Computed values

According to r2SCAN, interstitial H in amorphous In-Zn-O with an In/Zn atomic ratio of 1/2 (remark: a learned potential made the glass; not checked against measurements; some of its traps are shallow in r2SCAN, and may ionise in a larger cell) has a standard deviation σ across sites of the energy of H bound as O–H beside two trapped electrons with respect to hydridic H, both at charge -1 of 0.47 eV.
At the r2SCAN level, an In atom (neighbours O at 2.12, 2.14, 2.21, 2.28 and 2.37 Å; H at 1.82 Å; nearest metal Zn at 3.06 Å; 1.82 Å from the defect) at interstitial H (charge -1; as H on metal; nearest metals In at 1.8 Å, In at 2.0 Å, Ga at 2.1 Å, In at 2.6 Å and In at 3.5 Å) in amorphous In-Ga-Zn-O (In:Ga:Zn = 4:2:3) (remark: such values missed their lab check, which had only other elements; a learned potential made the glass; usually not the lowest form at this charge) shows a QCC C_Q for In-115 of -174 MHz and a quadrupolar asymmetry of 0.89.